First-principles data

formula; symmetry; case; expt.; theory; remark; result
(010) orthorhombic tin monosulfide surface; Pnma; 8.0 Å film; SnS (Pnma): ionisation energy = 4.71 eV (single crystal, 300 K, XPS); DFT-PBEsol; -; ionization potential 5.14 eV
HfSnSe2Te2; P2/m; sheet, 1 layer; -; DFT-r2SCAN; doubtful: the k-mesh, or the interpolation on it, may be too coarse; density of states within about 0.2 eV of the Fermi energy 0.253 states/eV per atom
silver subfluoride (Ag2F); P-3m1; -; formation enthalpy = -212 kJ/mol; DFT-PBE; -; ΔHf -0.70 eV atom⁻¹
(0001) rhombohedral antimony surface; -; 18.4 Å film; -; DFT-PBE; -; density of states within about 0.2 eV of the Fermi energy 0.106 states/eV per atom